Computed values

MnFe2PtNi4 [Amm2] by r2SCAN+rVV10 -> average volume per atom 12 A^3/atom
CaGeSeO6 [P312, No. 149] by GGA-PBEsol -> shear modulus (VRH average) 64.11 GPa, Young's modulus (Voigt–Reuss–Hill average) 163.6 GPa, C11 287.8 GPa, C12 117.2 GPa, C13 56.47 GPa
manganese aluminum tin carbide Mn4AlSnC2 [P-6m2, No. 187], (11-20) surface plane, 7.3 Å thick film by DFT-LDA (remark: not the ground state) -> density of states within about 0.2 eV of the Fermi energy 0.632 states/eV per atom, spin polarization P close to the Fermi level -16.07 %, largest on-site spin moment 2.971 μB
AgNa2AsS4 (100) [I-4, No. 82], 10.5 Å thick film by r²SCAN -> calculated VBM–CBM gap 1.8 eV
Ca2Sr2SiGe [Imma, No. 74] by r2SCAN+D3(BJ) (remark: doubtful: it includes the strain energy of another functional's geometry) -> E_f -0.6 eV atom⁻¹
aluminum sulfide Al2S3 [C2/m, No. 12], (100) surface plane, 7.4 Å thick film by GGA-PBEsol -> specific surface energy 0.2 J m-2
intermetallic MgSc4Zr [P4/mmm, No. 123], Lu(Sc) (next to 8 Sc and 4 Zr), substitution level 1/16 by r²SCAN -> density of states within about 0.4 eV of the Fermi energy 1.359 states/eV per atom
intermetallic Zr2NiAu3Al2 [P3m1, No. 156] by r2SCAN+rVV10 -> density of states within about 0.4 eV of the Fermi energy 0.455 states/eV per atom
intermetallic Mg4Au2Sn [R-3m, No. 166], V(Sn)^{0}, 28-atom simulation cell, with respect to the elemental phases by r2SCAN+SOC -> formation energy E_f 0.2 eV
Ti2NbIn [Fm-3m], (110) surface, 11.6 Å film by MS-PBEl -> electron work function 4.3 eV
TiCaGeO5 [C2/c, No. 15], Pb(Ge), substitution level 1/4 by PBE0 -> calculated maximum bandgap in the neighbourhood of the Fermi energy 4.364 eV, calculated energy separation between the highest filled and lowest empty states 4.364 eV
titanium nickel arsenide Ti2NiAs [P21/m, No. 11], (010) surface plane, 7.1 Å thick film by SG4 -> electron work function 3.7 eV